DFT results

[N12-SX] molybdenum ditelluride, freestanding sheet: ionization energy = 5.04 eV
[r²SCAN] Cd3HgSe4 (110) in Pmn2_1, 11.3 Å thin film: ionization energy = 5.88 eV
[HISS] antifluorite Rb2O in Fm-3m, (110) surface, 19.0 Å film: ionization energy = 3.05 eV
[HSE06] MgSe2 (100) in C2/m, 9.2 Å thin film: ionization energy = 5.73 eV
[LDA] CdGaAsS (11-20) in R3m, 8.1 Å thin film: ionization energy = 5.72 eV
[HSE06] Li2TlAsS4 in I-42m, (100) surface, 9.9 Å film: ionization energy = 6.54 eV
[PBEsol] ScHfTaO6 (100) in P4_2nm, 4.8 Å thin film: ionization energy = 7.74 eV
[HISS] TlFeBr4 (001) in Pnna, 15.2 Å thin film (remark: not the ground state): ionization energy = 8.15 eV
[optB86b-vdW] SrSnS2 (110) in P2_1/m, 8.8 Å thin film: ionization energy = 3.83 eV
[r²SCAN] ZnMoN2 (11-20) in P6_3mc, 5.8 Å thin film: ionization energy = 3.80 eV
[r²SCAN] lanthanum vanadate (001) in I4_1/a, 5.9 Å thin film: ionization energy = 7.08 eV
[LDA] CaYCuTe3 (010) in P2_1/m, 8.4 Å thin film: ionization energy = 5.03 eV